{"compound": "ZrC", "space_group": "#225", "system": "chromium diffusion via vacancies, replacing zirconium, with a zirconium-site vacancy as its partner", "method": "r2SCAN", "QTAIM (Bader) net atomic charge of Cr at the saddle point [e]": 1.18, "μ(Cr) at the transition state [Bohr magnetons]": 1.96, "relaxation volume at the saddle point [Å^3]": 4.3, "d_min(Cr-C) at the TS [Å]": 1.85}
{"compound": "TaN", "space_group": "#189", "system": "chromium diffusion via vacancies, replacing tantalum, with a tantalum-site vacancy as its partner", "method": "r2SCAN", "QTAIM (Bader) net atomic charge of Cr at the saddle point [e]": 1.32, "μ(Cr) at the transition state [Bohr magnetons]": 2.76, "relaxation volume at the saddle point [Å^3]": -0.9, "d_min(Cr-N) at the TS [Å]": 1.98}
{"compound": "TiSi2", "space_group": "#63", "system": "chromium diffusion via vacancies, substituting for Ti, with an Ti vacancy partner, cell setting a < c < b", "method": "r2SCAN", "Q_Bader(Cr), lowest-energy state [e]": 0.62, "magnetic moment of Cr in the lowest-energy state [Bohr magnetons]": 1.88, "relaxation volume Ω_rel of the lowest-energy state [Å^3]": -8.6, "d_min(Cr-Si) in the lowest-energy configuration [Å]": 2.48}
{"compound": "TiB2", "space_group": "P6/mmm", "system": "Cr migration by the interstitial mechanism", "method": "r2SCAN", "QTAIM (Bader) net atomic charge of Cr at the saddle point [e]": 0.21, "μ(Cr) at the transition state [Bohr magnetons]": 0, "relaxation volume at the saddle point [Å^3]": 17.8, "d_min(Cr-Ti) at the TS [Å]": 1.79, "d_min(Cr-B) at the TS [Å]": 1.91}
{"compound": "Os", "space_group": "#194", "system": "substitutional chromium dopant", "method": "r2SCAN", "partial charge on chromium from Bader analysis [e]": 0.95, "atomic magnetic moment of chromium [Bohr magnetons]": 1.34, "V_rel [Å^3]": -1.8, "minimum Cr-Os distance [Å]": 2.65}
{"compound": "IrAl", "space_group": "#221", "system": "chromium diffusion via vacancies, replacing aluminum, with an aluminum-site vacancy as its partner", "method": "r2SCAN", "QTAIM (Bader) net atomic charge of Cr at the saddle point [e]": 0.96, "μ(Cr) at the transition state [Bohr magnetons]": 3.15, "relaxation volume at the saddle point [Å^3]": 2.6, "d_min(Cr-Ir) at the TS [Å]": 2.38}
{"compound": "Ti2AlC", "space_group": "P63/mmc", "system": "Cr migration by the vacancy mechanism, on Al's site, paired with a vacancy of Al", "method": "r2SCAN", "Q_Bader(Cr), lowest-energy state [e]": -0.58, "magnetic moment of Cr in the lowest-energy state [Bohr magnetons]": 3.50, "relaxation volume Ω_rel of the lowest-energy state [Å^3]": 0.8, "d_min(Cr-Ti) in the lowest-energy configuration [Å]": 2.88, "d_min(Cr-Al) in the lowest-energy configuration [Å]": 2.98}